Simulation summary

hexagonal Y10NiCd3 (space group P63/mmc) / r²SCAN / occupation n_4d per Y atom: 2.2 / occupied Y 4d band center relative to the Fermi level: -1.17 eV / occupation n_3d per Ni atom: 8.8 / occupied Ni 3d band center relative to the Fermi level: -2.33 eV / occupation n_4d per Cd atom: 9.9 / occupied Cd 4d band center relative to the Fermi level: -8.78 eV
Cs3Tl2Cl9 (space group R-3c) / r²SCAN+rVV10 / occupation n_5p per Cs atom: 6.0 / centroid of the occupied Cs 5p PDOS (E_VBM = 0): -5.72 eV / occupation n_6s per Tl atom: 1.0 / centroid of the occupied Tl 6s PDOS (E_VBM = 0): -5.46 eV / occupation n_6p per Tl atom: 1.3 / occupation n_3p per Cl atom: 5.5
rhombohedral SrIr3Ge7 (space group R-3c) / r²SCAN / occupation n_5d per Ir atom: 8.1 / occupied Ir 5d band center relative to the Fermi level: -2.99 eV / occupation n_4s per Ge atom: 1.5 / occupied Ge 4s band center relative to the Fermi level: -8.49 eV / occupation n_4p per Ge atom: 2.7 / occupied Ge 4p band center relative to the Fermi level: -3.89 eV
tetragonal TiPd5Sn (space group P4/mmm) / r²SCAN / occupation n_3d per Ti atom: 2.6 / occupied Ti 3d band center relative to the Fermi level: -3.03 eV / occupation n_4d per Pd atom: 9.3 / occupied Pd 4d band center relative to the Fermi level: -3.61 eV / occupation n_5s per Sn atom: 1.4 / occupied Sn 5s band center relative to the Fermi level: -8.24 eV
tetragonal Cu2MnInS4 (space group I-42m) / r²SCAN / occupation n_3d per Cu atom: 9.6 / occupied Cu 3d band center relative to the Fermi level: -2.05 eV / occupation n_3d per Mn atom: 5.3 / occupied Mn 3d band center relative to the Fermi level: -2.96 eV / occupation n_5s per In atom: 1.0 / occupied In 5s band center relative to the Fermi level: -7.09 eV
monoclinic SrLaAuSe3 (space group P21/m) / r²SCAN+rVV10 / occupation n_5d per La atom: 1.9 / occupation n_4f per La atom: 0.2 / centroid of the occupied La 4f PDOS (E_VBM = 0): -1.69 eV / occupation n_5d per Au atom: 9.7 / centroid of the occupied Au 5d PDOS (E_VBM = 0): -3.83 eV / occupation n_4p per Se atom: 4.9
tetragonal Ba2Cu3O2Se2 (space group I4/mmm) / r²SCAN / occupation n_5p per Ba atom: 5.9 / occupied Ba 5p band center relative to the Fermi level: -12.47 eV / occupation n_3d per Cu atom: 9.7 / occupied Cu 3d band center relative to the Fermi level: -2.28 eV / occupation n_2p per O atom: 5.2 / occupied O 2p band center relative to the Fermi level: -3.25 eV
tetragonal MnCrAsO6 (space group P42nm) / r²SCAN+U / occupation n_3d per Mn atom: 4.8 / centroid of the occupied Mn 3d PDOS (E_VBM = 0): -4.92 eV / occupation n_3d per Cr atom: 4.0 / centroid of the occupied Cr 3d PDOS (E_VBM = 0): -2.46 eV / occupation n_4s per As atom: 0.6 / centroid of the occupied As 4s PDOS (E_VBM = 0): -10.69 eV